Computed values

[rev-vdW-DF2] AlO on the (321) surface of molybdenum: shortest bond from adsorbate Al to surface Mo = 2.64 Å, shortest bond from adsorbate O to surface Mo = 2.08 Å, Al-O bond length within the adsorbate = 1.83 Å
[B2GP-PLYP-D3(BJ)//ωB97X-D3(BJ)] gas-phase dissociative ionization e⁻ + tBu-dad → (CH3)2CNCHCHNC(CH3)3⁺ (rearranged) + CH3 + 2 e⁻, parent molecule: 1,4-di-tert-butyl-1,4-diazabutadiene (remark: this method's mean absolute error is over its lab check's limit): thermochemical threshold energy at 0 K = 8.13 eV
[r2SCAN ΔSCF on r2SCAN+rVV10 geometries] gaseous methoxo(methyl)bis(methylcyclopentadienyl)hafnium (Hf(MeCp)2Me(OMe)), O atom (bonded to C and Hf), isolated molecule (remark: its lab check passed, but lacked some of these elements): core-level O 1s binding energy (from the vacuum level, calibrated to one measured line) = 536.44 eV, core-level O 1s binding-energy shift (relative to O bonded to 2 H in gaseous H2O) = -3.46 eV, initial-state part of the O 1s shift (relative to O bonded to 2 H in gaseous H2O) = -0.83 eV, final-state (screening) part of the O 1s shift (relative to O bonded to 2 H in gaseous H2O) = -2.63 eV
[rev-vdW-DF2] B_ad on Ni(111): shortest bond from adsorbate B to surface Ni = 1.85 Å